DFT results

Calculations on a cubic W(110) slab in No. 229 (11.2-Å-thick slab) with PBEsol yield a surface energy of 3.62 J/m². Experimentally, W (Im-3m) has a mean surface energy of 2.765 J/m².
With r²SCAN+D3(BJ)-ATM, we obtain for the (100) surface of ZrAgZnC2 in I-4m2 (8.1 Å film) a surface energy of 0.85 J/m².